DFT results

compound & space group & theory & remark & result & observed \\
\hline
Ba$_2$NiNbO$_6$ & R$\bar{3}$m & r2SCAN & - & maximum atomic magnetic moment μ$_{max}$ 1.67 Bohr magnetons; magnetisation μ$_{0M}$ 0.00 T; energetic preference for ferromagnetism over the lowest-lying alternative ordering -1 meV per magnetic atom & - \\
Cs3NiS3 & C2/m & r2SCAN & - & maximum atomic magnetic moment μ$_{max}$ 1.47 Bohr magnetons; magnetisation μ$_{0M}$ 0.00 T; energetic preference for ferromagnetism over the lowest-lying alternative ordering -71.6 meV per magnetic atom & - \\
LaGdO3 & Pnma & r2SCAN & - & maximum atomic magnetic moment μ$_{max}$ 6.84 Bohr magnetons; magnetisation μ$_{0M}$ 0.00 T; energetic preference for ferromagnetism over the lowest-lying alternative ordering -1 meV per magnetic atom & - \\
MnRhP & F$\bar{4}$3m & r2SCAN & - & maximum atomic magnetic moment μ$_{max}$ 3.52 Bohr magnetons; magnetisation μ$_{0M}$ 0.81 T; unsigned degree of spin polarisation at E$_F$ 51 %; energetic preference for ferromagnetism over the lowest-lying alternative ordering 47 meV per magnetic atom & MnRhP (Fe2P type, P-62m): saturation moment per atom = 1 μB \\
KOsBr$_5$ & Cmmm & r2SCAN & - & maximum atomic magnetic moment μ$_{max}$ 1.63 Bohr magnetons; magnetisation μ$_{0M}$ 0.00 T; unsigned degree of spin polarisation at E$_F$ 0.0 % & - \\
MnFe$_2$SiN$_4$ & P222$_1$ & r2SCAN & - & maximum atomic magnetic moment μ$_{max}$ 3.33 Bohr magnetons; magnetisation μ$_{0M}$ 0.00 T; unsigned degree of spin polarisation at E$_F$ 0.0 % & - \\
Np$_2$Se$_4$S & P2$_1$/m & r2SCAN & the magnetic order is undecided & maximum atomic magnetic moment μ$_{max}$ 3.44 Bohr magnetons; magnetisation μ$_{0M}$ 0.51 T; unsigned degree of spin polarisation at E$_F$ 82 %; energetic preference for ferromagnetism over the lowest-lying alternative ordering 1 meV per magnetic atom & - \\
BaFe$_4$S$_5$ & Imma & r²SCAN+rVV10 & - & maximum atomic magnetic moment μ$_{max}$ 3.03 Bohr magnetons; magnetisation μ$_{0M}$ 0.00 T; energetic preference for ferromagnetism over the lowest-lying alternative ordering -223 meV per magnetic atom & - \\